DD-r²SCANH gives RbCs3Te4 (space group Pm) a calculated band gap Eg of 2.36 eV. r2SCAN predicts that ZnNaCs2F6 (space group Fm-3m) (at 8 gigapascals) has a calculated band gap Eg of 0.00 eV.